Computed values

Formula, Case, Method, Remark, Result
La_Ta substitutional defect in amorphous Ta₂N, unweighted average over sites, RPBE on r2SCAN geometries, not checked against measurements; a learned potential made the glass, "ΔE_sub, reference: bulk La, bulk Ta 1.44 eV"
Pt substituting for one Si atom at a depth of 1.9 Å in Si-terminated NbSi₂(10-12), -, BEEF-vdW on rescaled rev-vdW-DF2 geometries, the same calculation in rev-vdW-DF2 missed its lab check on pure metals, "E_sub (Pt replacing Si, solid Pt and Si as references) 0.80 eV; segregation energy ΔE_seg referenced to a like site 4.1 Å beneath the surface (negative values favour this site) -0.42 eV"